DFT results

According to PBEsol+DMFT, Sr2NiCuAs2 (space group P-6m2, no. 187) has a largest paramagnetic-state d-shell local moment at long times of 0.185 μB, a largest instantaneous d-electron local moment of 0.944 μB and a quasiparticle mass enhancement 1/Z of 1.468.
At the PET-OMAD-S (machine-learned potential) level, L12 PdCu3 (space group Pm-3m, no. 221) (under uniaxial strain of -1% in the [001] direction) shows a ΔE vs. the undeformed cell of 0.309 meV/atom and a σ_uniaxial (tensile > 0) of -0.789 GPa.